First-principles data

Task: estimate the B3LYP result for KBaB5O9 (P21/c) (single point on the r2SCAN geometry).
Answer: theoretical least direct gap 7.08 eV

As measured, HgIn2Te4 (I-42m) has a band gap of 0.9 eV (defect stannite, single crystal, 300 K, direct, E perpendicular to c, electroreflectance).
Task: estimate the r²SCAN+rVV10 with independent particles and HSE06's gap, where absorption reaches 1 per μm result for HgIn2Te4 (I-42m) (on the r2SCAN+rVV10 structure).
Answer: theoretical optical gap 1.28 eV